Compound; Space group; Case; Method; Remark; Result
cubic TmCu3Ni4O12; #204; -; r²SCAN; 4f moments left out; magnetic moment 0.20 μB per atom
hexagonal BaAlO(BO3); #174; -; the RPA on formation and cohesion (on r2SCAN's orbitals); -; "formation energy by the RPA -3.08 eV per atom; cohesive energy by the RPA 6.00 eV per atom"
triclinic MnTaO4; #2; -; r2SCAN+U; -; theoretical band gap 1.35 eV
trigonal NaLiCdO2; #156; -; r²SCAN; -; bulk modulus 77 GPa
tetragonal K3MgCo2F9; #123; -; r2SCAN+U; -; bulk modulus 81 GPa
rock-salt PbSe(1 0 0); #225; -; r2SCAN+rVV10; -; ionization energy 4.59 eV
cubic MgRh2Si(1 1 0); #225; -; r²SCAN; -; surface energy 1.42 J/m²
BeZnGe2As4; I-4; -; r²SCAN; -; formation energy -0.23 eV per atom
triclinic LiMoS2; #2; -; r2SCAN+rVV10; -; "density 4.55 g/cm³; energy above competing phases 3 meV/atom; cohesive energy 4.60 eV/atom"
Ta2AuAl3; P63/mmc; -; r²SCAN; -; bulk modulus 179 GPa
orthorhombic HfCoGe(1 1 2); #62; -; r²SCAN; -; surface energy 2.05 J/m²
trigonal GaSiO3; #162; -; AFQMC on cohesion (against r2SCAN); -; correction by AFQMC to the cohesive energy 0.03 eV per atom
SrReO4; I41/a; (001) surface; r²SCAN; -; surface energy 0.48 J/m²
monoclinic CsAgP2O6; #14; -; HSE06; -; theoretical band gap 4.82 eV
La2MnH6; Fm-3m; -; r²SCAN; -; volume 11.1 Å³ per atom
orthorhombic Al2SnO4; #40; -; HSE06; -; theoretical least direct gap 4.73 eV
scheelite-type HfGeO4; -; -; r2SCANh; -; theoretical band gap 6.03 eV
SeO3; Ama2; -; HSE06; -; theoretical band gap 3.83 eV
orthorhombic InVO4; #63; -; r²SCAN; -; theoretical band gap 3.59 eV
monoclinic MgPt2Si2; #12; -; r²SCAN; -; formation energy -0.73 eV per atom
tetragonal BaAg2SiTe4; #121; -; derived from the RPA on the volume (on r2SCAN's orbitals); -; density by the RPA 5.85 g/cm³
hexagonal ScPd2B; #180; -; r²SCAN; -; magnetic moment 0.00 μB per atom
monoclinic RbNiAs; #12; -; r²SCAN; -; magnetic moment 0.00 μB per atom
monoclinic Y2O2(O2); #12; compare: mixture; BEEF-vdW against the same mixture relaxed again; -; energy in BEEF-vdW above the mixture of its competing phases 32 meV per atom